Simulation summary

compound	space group	case	method	result
Zr2As	I4/mmm	-2% [001] uniaxial strain	DFT (r2SCAN)	lowest zone-center optical phonon frequency (negative if imaginary) 94.98 cm⁻¹
Ni2Ta5	I4/mmm	in the Ta5Pd2 lattice	DFT (r2SCAN)	lowest zone-center optical phonon frequency (negative if imaginary) 56.11 cm⁻¹
L12 Ir3Ti	-	(001) biaxial strain, ε = +1%	DFT-PBEsol	lowest zone-center optical phonon frequency (negative if imaginary) 129.0 cm⁻¹
Al2RhNi	P4/mmm	-	AM05	lowest zone-center optical phonon frequency (negative if imaginary) 127.3 cm⁻¹
SrBa2Br6	P-62m	-	vdW-DF3-opt1	lowest zone-center optical phonon frequency (negative if imaginary) 53.10 cm⁻¹
ReB2	R-3m	(10-10) biaxial strain, ε = -1.6%	DFT-PBEsol	lowest zone-center optical phonon frequency (negative if imaginary) 88.59 cm⁻¹
ordered Hf0.5Zr0.5Ni2	F-43m	-	DFT-PBEsol	lowest zone-center optical phonon frequency (negative if imaginary) 91.08 cm⁻¹
Li2SiSSe2	Imm2	-	DFT (r2SCAN)	lowest zone-center optical phonon frequency (negative if imaginary) 53.98 cm⁻¹
La2Se3	C2/c	-	DFT (r2SCAN)	lowest zone-center optical phonon frequency (negative if imaginary) 55.81 cm⁻¹; orientation-averaged phonon thermal conductivity at room temperature 1.879 W/mK; average lattice thermal conductivity of the isotopically pure crystal at room temperature 1.893 W/mK
Pd3W	I4/mmm	+2% [110] uniaxial strain	hybrid DFT (HSE06)	lowest zone-center optical phonon frequency (negative if imaginary) 106.9 cm⁻¹
Cd3Zn3S5Se	P3m1	on the lattice of Mg3Zn3S5Se	DFT (r2SCAN)	lowest zone-center optical phonon frequency (negative if imaginary) 22.10 cm⁻¹; average electronic part of the relative permittivity 5.622; polarization-averaged long-wavelength refractive index 2.371
GaTi5	Cmmm	-	DFT (r2SCAN)	lowest zone-center optical phonon frequency (negative if imaginary) 166.3 cm⁻¹
BiScBa2O6	R-3	(0001) biaxial strain, ε = +2%	SevenNet-0 (machine-learned potential)	lowest zone-center optical phonon frequency (negative if imaginary) 48.76 cm⁻¹
In5AlN3P3	P3m1	+5.4% shear strain between [0001] and [1-100]	DFT-PBEsol	lowest zone-center optical phonon frequency (negative if imaginary) 32.48 cm⁻¹
Al2Ti	Cmmm	(100) biaxial strain, ε = -2%	PET-MAD-S 1.6 (machine-learned potential)	lowest zone-center optical phonon frequency (negative if imaginary) 215.8 cm⁻¹
LiAg9	P4/mmm	-	DFT (r2SCAN)	lowest zone-center optical phonon frequency (negative if imaginary) 29.82 cm⁻¹